Calculated properties

r2SCAN+rVV10 run on polar orthorhombic (Pca21) ZrO2 with Eu on 6.25% of the cation sites and compensating vacancies on 1.56% of the O sites, stress-free, one quasi-random Zr30Eu2O63 cell, lowest unconstrained path found for polarization reversal in 32 formula units (remark: not checked against measurements) finished: transition-state energy for polarization switching, relative to the initial polar state = 14.8 meV per formula unit